Calculated properties

Within rev-vdW-DF2//r²SCAN+rVV10, the etch step *RuO + *O → RuO2(g) (the Ru is an adatom, and takes O from the terrace) on Ru(10-10) with a terrace O coverage of 9.8 nm⁻² (simulation cell with a 0.92 nm² cross-section parallel to the surface) (remark: not checked against measurements; another form of the site takes a further ligand with no barrier; its electronic state is in doubt; r2SCAN+rVV10's magnetism here may be an artefact) is found to have a reaction energy with the products still adsorbed of -0.25 eV and a reaction energy with the product kept adsorbed in its lowest-energy geometry found of -1.64 eV.